At the PBEsol on r2SCAN geometries level, K migration by the vacancy mechanism in Ta2AlC (P63/mmc) (on Al's site, paired with a vacancy of Al) (remark: not checked against measurements; activation energies built on it missed their lab check) shows an in-plane migration barrier, (001) plane of 1.02 eV and a highest saddle-point energy for solute jumps, relative to the most stable solute–vacancy pair of 1.02 eV.